- ordered NbSe1.75S0.25 in R3m: r2SCAN+D3(BJ)-ATM (remark: doubtful: the cell and its end members may not have kept one structure) energy of mixing from NbSe2 and NbS2 in the R3m structure -4.797 meV/atom